## NH2NH adsorbed on Rh(111) precovered with 6.0 Cl per nm², 1.01 nm² cell
rev-vdW-DF2 results
minimum adsorbate–surface N–Rh distance: 2.06 Å
d_max(N-H) within the adsorbate: 1.04 Å
nitrogen–nitrogen bond length in the adsorbate: 1.44 Å